Task: estimate the optB88-vdW//rev-vdW-DF2 result for atomic O adsorbed on Mo(110) precovered with 10.7 F per nm² (1.12 nm² cell) (remark: the same calculation in rev-vdW-DF2 missed its lab check on clean surfaces; the layer has a lower arrangement that the search missed).
Answer: formation energy (reference species: H2O(g), H2(g)) -1.64 eV and adsorption energy difference from the bare surface (positive if weaker) 0.28 eV